Calculated properties

r2SCAN+rVV10 run on AsHgP (space group P-1) finished: resistivity times mean free path along worst axis = 30.9 ×10⁻¹⁶ Ω m²
r2SCAN run on Co2Ge2La (space group P4/nmm) finished: resistivity times mean free path along worst axis = 32.5 ×10⁻¹⁶ Ω m²
r2SCAN run on As2NiPd3 (space group Ibam) finished: resistivity times mean free path along worst axis = 14.0 ×10⁻¹⁶ Ω m²
r2SCAN run on BIr2RuSc (space group P4/mmm) finished: resistivity times mean free path along worst axis = 19.3 ×10⁻¹⁶ Ω m²
r2SCAN run on Au5In2 (space group C2/m) finished: resistivity times mean free path along worst axis = 15.2 ×10⁻¹⁶ Ω m²
r2SCAN run on Al5Ni4Ta (space group P4/mmm) finished: resistivity times mean free path along worst axis = 19.8 ×10⁻¹⁶ Ω m²
r2SCAN run on AgIn4Ga5 (space group C2) finished: resistivity times mean free path along worst axis = 14.1 ×10⁻¹⁶ Ω m²
r2SCAN run on Ca2InMg3 (space group R-3m) finished: resistivity times mean free path along worst axis = 16.3 ×10⁻¹⁶ Ω m²
r2SCAN+rVV10 run on Ag8AuTe6 (space group R-3) finished: resistivity times mean free path along worst axis = 300 ×10⁻¹⁶ Ω m²
r2SCAN run on BiCoLa4 (space group C2/m) finished: resistivity times mean free path along worst axis = 53.9 ×10⁻¹⁶ Ω m²
r2SCAN run on FeMn3Sc2 (space group Cmcm) finished: resistivity times mean free path along worst axis = 42.9 ×10⁻¹⁶ Ω m², spin polarisation of current = 38 %
r2SCAN run on Ir3PdSn4 (space group P2/m) finished: resistivity times mean free path along worst axis = 19.6 ×10⁻¹⁶ Ω m²
r2SCAN+rVV10 run on MnPdSb6 (space group C2/m) finished: resistivity times mean free path along worst axis = 27.7 ×10⁻¹⁶ Ω m²
r2SCAN run on Al5IrLa (space group P4/mmm) finished: resistivity times mean free path along worst axis = 45.9 ×10⁻¹⁶ Ω m²
r2SCAN run on Ca3Cu4Sn4 (space group Immm) finished: resistivity times mean free path along worst axis = 20.7 ×10⁻¹⁶ Ω m²
r2SCAN run on Ga3Pt3Y (space group R-3) finished: resistivity times mean free path along worst axis = 33.7 ×10⁻¹⁶ Ω m²
r2SCAN+rVV10 run on CoLa4N (space group C2/m) finished: resistivity times mean free path along worst axis = 36.6 ×10⁻¹⁶ Ω m², spin polarisation of current = -4 %
r2SCAN run on Ag2Ba8In3 (space group Cmmm) finished: resistivity times mean free path along worst axis = 52.8 ×10⁻¹⁶ Ω m², spin polarisation of current = 13 %
r2SCAN run on AlNb2Ru3 (space group Cmmm) finished: resistivity times mean free path along worst axis = 49.2 ×10⁻¹⁶ Ω m²
r2SCAN run on TiNbGe2Sb2 (space group P4mm) finished: resistivity times mean free path along worst axis = 84.8 ×10⁻¹⁶ Ω m²
r2SCAN run on NiSe2Zr (space group P2/m) finished: resistivity times mean free path along worst axis = 128 ×10⁻¹⁶ Ω m²
r2SCAN run on CuGe2Pd8 (space group Immm) finished: resistivity times mean free path along worst axis = 17.3 ×10⁻¹⁶ Ω m²
r2SCAN run on CeGa3Pd2 (space group P6/mmm) finished: resistivity times mean free path along worst axis = 16.8 ×10⁻¹⁶ Ω m²
r2SCAN run on Ge2IrSr (space group Cmcm) finished: resistivity times mean free path along worst axis = 26.9 ×10⁻¹⁶ Ω m²
r2SCAN run on AlNi12Ti2V (space group P-6m2) finished: resistivity times mean free path along worst axis = 73.9 ×10⁻¹⁶ Ω m²
r2SCAN run on As3Ca2MgRh4 (space group P-4m2) finished: resistivity times mean free path along worst axis = 23.9 ×10⁻¹⁶ Ω m²
r2SCAN run on B2Nb2Ru (space group Immm) finished: resistivity times mean free path along worst axis = 13.6 ×10⁻¹⁶ Ω m², spin polarisation of current = 4 %
r2SCAN+rVV10 run on Cs2InBi2 (space group C2/m) finished: resistivity times mean free path along worst axis = 279 ×10⁻¹⁶ Ω m²
r2SCAN run on Au14CuPt (space group Amm2) finished: resistivity times mean free path along worst axis = 13.3 ×10⁻¹⁶ Ω m²
r2SCAN run on B2Fe6Si (space group Immm) finished: resistivity times mean free path along worst axis = 15.7 ×10⁻¹⁶ Ω m², spin polarisation of current = 60 %
r2SCAN run on Cu4Sc2Zn3 (space group C2/m) finished: resistivity times mean free path along worst axis = 16.2 ×10⁻¹⁶ Ω m²
r2SCAN run on NbRuTi (space group Cmcm) finished: resistivity times mean free path along worst axis = 24.5 ×10⁻¹⁶ Ω m²